DFT results

| formula | system | theory | remark | result |
|---|---|---|---|---|
| a free-standing (001) film of 6 cation layers cut from tetragonal (P42/nmc) ZrO2 | indexed on a 3.6 × 3.6 × 5.2 Å cell, at +3% biaxial strain, bare, held to its symmetry | one-shot HSE06 on r2SCAN+rVV10 orbitals and geometries | not checked against measurements; keeps its phase only while its symmetry is held | surface energy (mean of both faces, relative to the equally strained crystal) 1.25 J/m²; energy relative to the bulk monoclinic (P21/c) phase without strain 574.2 meV per cation |
| freestanding (-111)-oriented monoclinic Hf0.5Zr0.5O2 (P21/c) thin film with a thickness of 5 cation layers | Hf and Zr in alternate planes, with 1 × (O added as a peroxide) on each face per 44 Å² cell | PBEsol on r2SCAN+rVV10 geometries | not checked against measurements | surface energy (mean of both faces, relative to the crystal and free O2 at 0 K) 1.17 J/m²; energy relative to the bulk monoclinic (P21/c) phase and free O2 at 0 K 319.8 meV per cation; energy change from the bare film (per O added as a peroxide, taking up O2, negative if favorable) 0.106 eV; magnitude of the difference between its faces' vacuum levels 0.02 eV |
| unsupported (010) nanosheet comprising 4 cationic layers of orthorhombic Pbcn-HfO2 | indexed on a 4.9 × 5.7 × 5.2 Å cell, bare | r2SCAN on r2SCAN+rVV10 geometries | not checked against measurements | surface energy (mean of both faces) 1.53 J/m²; energy relative to the bulk monoclinic (P21/c) phase 701.6 meV per cation; energy of the crystal that it was cut from relative to the bulk monoclinic (P21/c) phase 92.7 meV per cation; magnitude of the difference between its faces' vacuum levels 0.00 eV |
| a free-standing (-201) film of 6 cation layers cut from β (C2/m) Ga2O3 | indexed on a 12.2 × 3.0 × 5.8 Å cell, 2×1 cell, with 1 NH3 taken up on each face per 45 Å² cell | LDA on r2SCAN+rVV10 geometries | not checked against measurements | surface energy (mean of both faces, relative to the crystal and free NH3 at 0 K) 0.60 J/m²; energy relative to the bulk β (C2/m) phase and free NH3 at 0 K 140.4 meV per cation; energy change from the bare film (per NH3 taken up, negative if favorable) -1.323 eV |